Simulation summary

Within r2SCAN meta-GGA, a CuAu6(11-20) slab in R-3m (thickness t = 7.3 Å) (remark: doubtful: it includes the strain energy of another functional's geometry) is found to have a surface energy per unit area of 1.2 J/m2.